DFT results

reaction MoH2Cp2(g) + 4/3 (CH3)2NNH2(g) → Mo(s) + 2 cyclo[CH2CH2CH2CHCH](g) + 4/3 CH3NCH2(g) + 2/3 N2(g)
functional: optB88-vdW//rev-vdW-DF2
remark: this method missed its lab check, putting depositions too far uphill
ΔE_elec of reaction: -1.59 eV
Δ_rG at 200 °C, p_i = 1 bar for every gas: -2.97 eV
Δ_rG at 300 °C, p_i = 1 bar for every gas: -3.26 eV
Δ_rG at 400 °C, p_i = 1 bar for every gas: -3.54 eV

the reaction Ru(acac)2(CO)2(g) + 2 CH3OH(g) → Ru(s) + 9/2 C2H4(g) + 3 CO2(g) + 2 HCHO(g), acac: acetylacetonate
functional: r2SCAN+rVV10//rev-vdW-DF2
remark: this method missed its lab check, putting depositions too far uphill
ΔE_elec of reaction: 5.21 eV
Δ_rG at 200 °C, p_i = 1 bar for every gas: 0.01 eV
Δ_rG at 300 °C, p_i = 1 bar for every gas: -0.94 eV
Δ_rG at 400 °C, p_i = 1 bar for every gas: -1.89 eV